scalar-relativistic CCSD(T) gives the He–Fe pair (neutral atoms, isolated) (lowest-lying state found, classical elastic scattering, repulsive part of the interaction, vs. relative kinetic energy) (remark: not checked against measurements) a momentum-transfer cross section at 100 eV of 1.15 Å², a momentum-transfer cross section at 300 eV of 0.553 Å², a momentum-transfer cross section at 1000 eV of 0.221 Å² and a momentum-transfer cross section at 3000 eV of 0.0760 Å².

scalar-relativistic CCSD(T) gives the S–Te pair (neutral atoms, isolated) (lowest-lying state found, classical elastic scattering, repulsive part of the interaction, vs. relative kinetic energy) (remark: not checked against measurements) a momentum-transfer cross section at 100 eV of 4.46 Å², a momentum-transfer cross section at 300 eV of 2.63 Å² and a momentum-transfer cross section at 1000 eV of 1.35 Å².

scalar-relativistic Hartree-Fock predicts that the Li–Pd pair (neutral atoms, isolated) (lowest-lying state found, classical elastic scattering, repulsive part of the interaction, vs. relative kinetic energy) (remark: not checked against measurements) has a momentum-transfer cross section at 100 eV of 1.93 Å², a momentum-transfer cross section at 300 eV of 1.02 Å², a momentum-transfer cross section at 1000 eV of 0.449 Å² and a momentum-transfer cross section at 3000 eV of 0.179 Å².

scalar-relativistic CCSD(T) predicts that an isolated pair of neutral Ar and Te atoms (lowest electronic state found, classical scattering by the repulsive part of the potential, by centre-of-mass energy) (remark: not checked against measurements) has a momentum-transfer cross section at 100 eV of 4.80 Å², a momentum-transfer cross section at 300 eV of 2.84 Å², a momentum-transfer cross section at 1000 eV of 1.42 Å² and a momentum-transfer cross section at 3000 eV of 0.690 Å².

scalar-relativistic r2SCAN gives the O–Cu pair (neutral atoms, isolated) (lowest-lying state found, classical elastic scattering, repulsive part of the interaction, vs. relative kinetic energy) (remark: not checked against measurements) a momentum-transfer cross section at 100 eV of 2.13 Å², a momentum-transfer cross section at 300 eV of 1.22 Å², a momentum-transfer cross section at 1000 eV of 0.604 Å² and a momentum-transfer cross section at 3000 eV of 0.271 Å².

scalar-relativistic LDA predicts that the Be–N pair (neutral atoms, isolated) (lowest-lying state found, classical elastic scattering, repulsive part of the interaction, vs. relative kinetic energy) (remark: not checked against measurements) has a momentum-transfer cross section at 100 eV of 0.966 Å², a momentum-transfer cross section at 300 eV of 0.413 Å², a momentum-transfer cross section at 1000 eV of 0.144 Å² and a momentum-transfer cross section at 3000 eV of 0.0429 Å².

scalar-relativistic r2SCAN predicts that the Sc–Mo pair (neutral atoms, isolated) (lowest-lying state found, classical elastic scattering, repulsive part of the interaction, vs. relative kinetic energy) (remark: not checked against measurements) has a momentum-transfer cross section at 100 eV of 3.79 Å², a momentum-transfer cross section at 300 eV of 2.40 Å², a momentum-transfer cross section at 1000 eV of 1.32 Å² and a momentum-transfer cross section at 3000 eV of 0.652 Å².

scalar-relativistic LDA predicts that the C–Ru pair (neutral atoms, isolated) (lowest-lying state found, classical elastic scattering, repulsive part of the interaction, vs. relative kinetic energy) (remark: not checked against measurements) has a momentum-transfer cross section at 100 eV of 2.26 Å², a momentum-transfer cross section at 300 eV of 1.42 Å², a momentum-transfer cross section at 1000 eV of 0.682 Å² and a momentum-transfer cross section at 3000 eV of 0.302 Å².

scalar-relativistic PBE0 predicts that an isolated pair of neutral Ge and Zr atoms (lowest electronic state found, classical scattering by the repulsive part of the potential, by centre-of-mass energy) (remark: not checked against measurements) has a momentum-transfer cross section at 100 eV of 4.39 Å², a momentum-transfer cross section at 300 eV of 2.69 Å², a momentum-transfer cross section at 1000 eV of 1.45 Å² and a momentum-transfer cross section at 3000 eV of 0.774 Å².

scalar-relativistic LDA predicts that an isolated pair of neutral Sr and Rh atoms (lowest electronic state found, classical scattering by the repulsive part of the potential, by centre-of-mass energy) (remark: not checked against measurements) has a momentum-transfer cross section at 100 eV of 4.48 Å², a momentum-transfer cross section at 300 eV of 2.99 Å², a momentum-transfer cross section at 1000 eV of 1.72 Å² and a momentum-transfer cross section at 3000 eV of 0.897 Å².

scalar-relativistic ωB97M-V gives the Co–Sn pair (neutral atoms, isolated) (lowest-lying state found, classical elastic scattering, repulsive part of the interaction, vs. relative kinetic energy) (remark: not checked against measurements) a momentum-transfer cross section at 100 eV of 4.39 Å², a momentum-transfer cross section at 300 eV of 2.76 Å², a momentum-transfer cross section at 1000 eV of 1.47 Å² and a momentum-transfer cross section at 3000 eV of 0.789 Å².

scalar-relativistic CCSD(T) predicts that the B–Ni pair (neutral atoms, isolated) (lowest-lying state found, classical elastic scattering, repulsive part of the interaction, vs. relative kinetic energy) (remark: not checked against measurements) has a momentum-transfer cross section at 100 eV of 1.71 Å², a momentum-transfer cross section at 300 eV of 0.995 Å², a momentum-transfer cross section at 1000 eV of 0.445 Å² and a momentum-transfer cross section at 3000 eV of 0.180 Å².

scalar-relativistic ωB97M-V gives the V–Ir pair (neutral atoms, isolated) (lowest-lying state found, classical elastic scattering, repulsive part of the interaction, vs. relative kinetic energy) (remark: not checked against measurements) a momentum-transfer cross section at 100 eV of 3.97 Å², a momentum-transfer cross section at 300 eV of 2.64 Å², a momentum-transfer cross section at 1000 eV of 1.54 Å² and a momentum-transfer cross section at 3000 eV of 0.839 Å².

scalar-relativistic ωB97M-V predicts that the Pd–I pair (neutral atoms, isolated) (lowest-lying state found, classical elastic scattering, repulsive part of the interaction, vs. relative kinetic energy) (remark: not checked against measurements) has a momentum-transfer cross section at 100 eV of 5.36 Å², a momentum-transfer cross section at 300 eV of 3.54 Å², a momentum-transfer cross section at 1000 eV of 2.00 Å² and a momentum-transfer cross section at 3000 eV of 1.09 Å².

scalar-relativistic PBE0 gives the Ru–Sn pair (neutral atoms, isolated) (lowest-lying state found, classical elastic scattering, repulsive part of the interaction, vs. relative kinetic energy) (remark: not checked against measurements) a momentum-transfer cross section at 100 eV of 5.28 Å², a momentum-transfer cross section at 300 eV of 3.39 Å², a momentum-transfer cross section at 1000 eV of 1.89 Å² and a momentum-transfer cross section at 3000 eV of 1.04 Å².

scalar-relativistic PBE0 gives an isolated pair of neutral Be and Cs atoms (lowest electronic state found, classical scattering by the repulsive part of the potential, by centre-of-mass energy) (remark: not checked against measurements) a momentum-transfer cross section at 100 eV of 2.93 Å², a momentum-transfer cross section at 300 eV of 1.49 Å², a momentum-transfer cross section at 1000 eV of 0.645 Å² and a momentum-transfer cross section at 3000 eV of 0.261 Å².

scalar-relativistic r2SCAN predicts that the V–Ge pair (neutral atoms, isolated) (lowest-lying state found, classical elastic scattering, repulsive part of the interaction, vs. relative kinetic energy) (remark: not checked against measurements) has a momentum-transfer cross section at 100 eV of 3.66 Å², a momentum-transfer cross section at 300 eV of 2.23 Å², a momentum-transfer cross section at 1000 eV of 1.12 Å² and a momentum-transfer cross section at 3000 eV of 0.574 Å².

scalar-relativistic r2SCAN gives an isolated pair of neutral Zn and Ta atoms (lowest electronic state found, classical scattering by the repulsive part of the potential, by centre-of-mass energy) (remark: not checked against measurements) a momentum-transfer cross section at 100 eV of 4.33 Å², a momentum-transfer cross section at 300 eV of 2.77 Å², a momentum-transfer cross section at 1000 eV of 1.60 Å² and a momentum-transfer cross section at 3000 eV of 0.903 Å².

scalar-relativistic r2SCAN gives an isolated pair of neutral Na and Y atoms (lowest electronic state found, classical scattering by the repulsive part of the potential, by centre-of-mass energy) (remark: not checked against measurements) a momentum-transfer cross section at 100 eV of 3.47 Å², a momentum-transfer cross section at 300 eV of 1.90 Å², a momentum-transfer cross section at 1000 eV of 0.942 Å² and a momentum-transfer cross section at 3000 eV of 0.429 Å².

scalar-relativistic LDA predicts that the H–Lu pair (neutral atoms, isolated) (lowest-lying state found, classical elastic scattering, repulsive part of the interaction, vs. relative kinetic energy) (remark: not checked against measurements) has a momentum-transfer cross section at 100 eV of 1.15 Å², a momentum-transfer cross section at 300 eV of 0.563 Å², a momentum-transfer cross section at 1000 eV of 0.220 Å² and a momentum-transfer cross section at 3000 eV of 0.0815 Å².

scalar-relativistic LDA gives an isolated pair of neutral B and Ag atoms (lowest electronic state found, classical scattering by the repulsive part of the potential, by centre-of-mass energy) (remark: not checked against measurements) a momentum-transfer cross section at 100 eV of 2.33 Å², a momentum-transfer cross section at 300 eV of 1.38 Å², a momentum-transfer cross section at 1000 eV of 0.641 Å² and a momentum-transfer cross section at 3000 eV of 0.276 Å².

scalar-relativistic r2SCAN gives an isolated pair of neutral V and Zr atoms (lowest electronic state found, classical scattering by the repulsive part of the potential, by centre-of-mass energy) (remark: not checked against measurements) a momentum-transfer cross section at 100 eV of 3.72 Å², a momentum-transfer cross section at 300 eV of 2.39 Å², a momentum-transfer cross section at 1000 eV of 1.32 Å² and a momentum-transfer cross section at 3000 eV of 0.660 Å².

scalar-relativistic ωB97M-V gives the Sc–Tc pair (neutral atoms, isolated) (lowest-lying state found, classical elastic scattering, repulsive part of the interaction, vs. relative kinetic energy) (remark: not checked against measurements) a momentum-transfer cross section at 100 eV of 3.67 Å², a momentum-transfer cross section at 300 eV of 2.37 Å², a momentum-transfer cross section at 1000 eV of 1.32 Å² and a momentum-transfer cross section at 3000 eV of 0.661 Å².

scalar-relativistic PBE0 gives the Si–Ru pair (neutral atoms, isolated) (lowest-lying state found, classical elastic scattering, repulsive part of the interaction, vs. relative kinetic energy) (remark: not checked against measurements) a momentum-transfer cross section at 100 eV of 3.60 Å², a momentum-transfer cross section at 300 eV of 2.23 Å², a momentum-transfer cross section at 1000 eV of 1.12 Å² and a momentum-transfer cross section at 3000 eV of 0.538 Å².

scalar-relativistic ωB97M-V gives an isolated pair of neutral W and Hg atoms (lowest electronic state found, classical scattering by the repulsive part of the potential, by centre-of-mass energy) (remark: not checked against measurements) a momentum-transfer cross section at 100 eV of 5.75 Å², a momentum-transfer cross section at 300 eV of 3.77 Å², a momentum-transfer cross section at 1000 eV of 2.25 Å² and a momentum-transfer cross section at 3000 eV of 1.32 Å².

scalar-relativistic PBE0 gives the Si–Mn pair (neutral atoms, isolated) (lowest-lying state found, classical elastic scattering, repulsive part of the interaction, vs. relative kinetic energy) (remark: not checked against measurements) a momentum-transfer cross section at 100 eV of 2.98 Å², a momentum-transfer cross section at 300 eV of 1.77 Å², a momentum-transfer cross section at 1000 eV of 0.833 Å² and a momentum-transfer cross section at 3000 eV of 0.377 Å².

scalar-relativistic PBE0 predicts that the Ne–Lu pair (neutral atoms, isolated) (lowest-lying state found, classical elastic scattering, repulsive part of the interaction, vs. relative kinetic energy) (remark: not checked against measurements) has a momentum-transfer cross section at 100 eV of 3.25 Å², a momentum-transfer cross section at 300 eV of 1.91 Å², a momentum-transfer cross section at 1000 eV of 1.01 Å² and a momentum-transfer cross section at 3000 eV of 0.500 Å².

scalar-relativistic MP2 predicts that the H–O pair (neutral atoms, isolated) (lowest-lying state found, classical elastic scattering, repulsive part of the interaction, vs. relative kinetic energy) (remark: not checked against measurements) has a momentum-transfer cross section at 100 eV of 0.374 Å², a momentum-transfer cross section at 300 eV of 0.151 Å² and a momentum-transfer cross section at 1000 eV of 0.0382 Å².

scalar-relativistic PBE0 gives an isolated pair of neutral Kr and I atoms (lowest electronic state found, classical scattering by the repulsive part of the potential, by centre-of-mass energy) (remark: not checked against measurements) a momentum-transfer cross section at 100 eV of 5.66 Å², a momentum-transfer cross section at 300 eV of 3.42 Å², a momentum-transfer cross section at 1000 eV of 1.85 Å² and a momentum-transfer cross section at 3000 eV of 0.963 Å².

scalar-relativistic r2SCAN predicts that the P–Ca pair (neutral atoms, isolated) (lowest-lying state found, classical elastic scattering, repulsive part of the interaction, vs. relative kinetic energy) (remark: not checked against measurements) has a momentum-transfer cross section at 100 eV of 3.35 Å², a momentum-transfer cross section at 300 eV of 1.92 Å², a momentum-transfer cross section at 1000 eV of 0.829 Å² and a momentum-transfer cross section at 3000 eV of 0.361 Å².

scalar-relativistic LDA gives the O–Re pair (neutral atoms, isolated) (lowest-lying state found, classical elastic scattering, repulsive part of the interaction, vs. relative kinetic energy) (remark: not checked against measurements) a momentum-transfer cross section at 100 eV of 2.68 Å², a momentum-transfer cross section at 300 eV of 1.71 Å², a momentum-transfer cross section at 1000 eV of 0.919 Å² and a momentum-transfer cross section at 3000 eV of 0.449 Å².

scalar-relativistic MP2 gives an isolated pair of neutral Ti and Pb atoms (lowest electronic state found, classical scattering by the repulsive part of the potential, by centre-of-mass energy) (remark: not checked against measurements; less sure, as one determinant describes the pair poorly) a momentum-transfer cross section at 100 eV of 4.96 Å², a momentum-transfer cross section at 300 eV of 3.03 Å², a momentum-transfer cross section at 1000 eV of 1.64 Å² and a momentum-transfer cross section at 3000 eV of 0.870 Å².